Simulation summary

At the r²SCAN level, Er2Mo3O10(SeO3)2·H2O in P21/m, No. 11 shows a G of 40.7 GPa, a tensile modulus of 104 GPa, a Poisson coefficient of 0.28, a mass per unit volume of 5.23 g/cm^3, a bulk modulus under hydrostatic loading of 78.0 GPa and a universal elastic anisotropy index of 0.60.
According to r²SCAN, La4Ni2Ag in Cmcm has an average QTAIM atomic volume of La of 27.6 Å3, an average QTAIM atomic volume of Ni of 25.5 Å3 and an average QTAIM atomic volume of Ag of 36.0 Å3.